[ωB97M-V//ωB97X-D3(BJ)] gas-phase dissociation Sc(allyl)3⁻ → Sc(allyl)2⁻ + allyl (remark: not checked against measurements; a ground state's spin is unsure): dissociation energy (T = 0 K) = 2.97 eV
[ωB97M-V//ωB97X-D3(BJ)] gas-phase dissociation CoCp(CO)(OH2)⁺ → CoCp(CO)⁺ + H2O (remark: not checked against measurements; a ground state's spin is unsure): dissociation energy (T = 0 K) = 1.37 eV
[ωB97M-V//ωB97X-D3(BJ)] H atom loss from gas-phase MgH(NiPr2)⁻ to give Mg(NiPr2)⁻ (remark: not checked against measurements; the ion is at best metastable): dissociation energy (T = 0 K) = 2.00 eV
[ωB97M-V//ωB97X-D3(BJ)] gas-phase dissociation CrO2Et2⁻ → Cr(O)Et2 + O⁻ (remark: not checked against measurements; unsure, as CCSD(T) disagrees; the double hybrid and the other functionals disagree): dissociation energy (T = 0 K) = 6.09 eV
[ωB97M-V//ωB97X-D3(BJ)] the gas-phase dissociation MnCp(CO)(SMe2)⁻ (in loosely held pieces) → MnCp(CO)⁻ + Me2S (remark: not checked against measurements; a ground state's spin is unsure; spin-contaminated): dissociation energy (T = 0 K) = 0.40 eV
[ωB97M-V//ωB97X-D3(BJ)] the gas-phase dissociation Cr(C6H6)⁻ (in loosely held pieces) → Cr⁻ + C6H6 (remark: not checked against measurements): dissociation energy (T = 0 K) = 0.12 eV
[ωB97M-V//ωB97X-D3(BJ)] CoCl2(AsH3)⁻(g, loosely bound complex) → CoCl2⁻(g) + AsH3(g) (remark: not checked against measurements): dissociation energy (T = 0 K) = 0.14 eV
[ωB97M-V//ωB97X-D3(BJ)] gas-phase dissociation Sc(NEtMe)2(OH)⁻ → Sc(NEtMe)2 + OH⁻ (remark: not checked against measurements): dissociation energy (T = 0 K) = 4.04 eV
[ωB97M-V//ωB97X-D3(BJ)] the gas-phase dissociation RhCp(NCMe)⁻ → RhCp⁻ + MeCN, NCMe: acetonitrile (remark: not checked against measurements; the ion may have a lower form): dissociation energy (T = 0 K) = 1.98 eV
[ωB97M-V//ωB97X-D3(BJ)] gas-phase dissociation VCl3(NEt2)⁺ → VCl3 + NEt2⁺ (rearranged) (remark: not checked against measurements; the double hybrid and the other functionals disagree; the ion is at best metastable): dissociation energy (T = 0 K) = -0.77 eV
[ωB97M-V//ωB97X-D3(BJ)] gas-phase dissociation V(tBu)Cl3⁺ (rearranged) → V(tBu)Cl2⁺ + Cl (remark: not checked against measurements): dissociation energy (T = 0 K) = 3.30 eV
[ωB97M-V//ωB97X-D3(BJ)] the gas-phase dissociation Cu(dmap)⁺ → Cu + dmap⁺ (rearranged), dmap: 1-dimethylamino-2-propoxo (remark: not checked against measurements): dissociation energy (T = 0 K) = 0.37 eV